DFT results

HSE06 ΔSCF on r²SCAN+rVV10 geometries run on bare GaN(10-10), surface Ga atom (bonded to 3 N, and to N of the adsorbate; level with the adsorbate-free surface's top heavy atom; Ga-N 1.92 to 1.96 Å, Ga-adsorbate N 1.96 Å) beside intact adsorbed Ti(NMe2)4, coverage 1.01 per nm² (remark: its lab check passed, but had no case like this; partly dissociated, with a bond stretched by over 18%) finished: ΔE_B(Ga 2p3/2) relative to the substrate line = 0.44 eV
DD-PBE0 on HSE06 geometries run on ZnO, complex of a missing O atom and a substitutional S impurity at the O site, charge +1, spin 1/2, about Cs symmetry, nucleus: O with 4 Zn at 1.93 to 1.99 Å, 3.49 Å from the atom with the most spin, mean of 2 alike (remark: this charge is never the stable one) finished: Fermi contact hyperfine coupling a_iso of ¹⁷O = -21.3 MHz, anisotropic part b of the ¹⁷O hyperfine interaction (A∥ = a_iso + 2b) = -5.48 MHz, e²qQ/h for ¹⁷O = -0.93 MHz, Voronoi atomic spin population ρ = 0.036 electrons
HSE06 run on monoclinic ZrO2, complex of a substitutional N impurity at the O site and a substitutional Ca impurity at the Zr site, most favourable atomic arrangement for each defect charge (remark: the supercell may bias an open shell's anisotropy; not checked against measurements) finished: ∂E^f/∂ε_biax, (001) plane, tensile ε > 0, q = +1, E_F = VBM = -146 meV/%, strain coefficient of the formation energy for uniaxial stress along [100], tension positive, charge state q = +1, E_F = VBM = -72 meV/%
optB88-vdW on rev-vdW-DF2 geometries run on adsorbate-free Au(111) surface, ordered monolayer of the alkyne C14H26 (R-C≡CH → RCC* + ½ H2, R = dodecyl), 1-molecule cell, 4.58 molecules/nm² (remark: not checked against measurements; without the herringbone reconstruction) finished: per-molecule reaction energy ΔE_r (from the uncoated surface and gaseous reactant, ΔE_r < 0 favorable) = -1.09 eV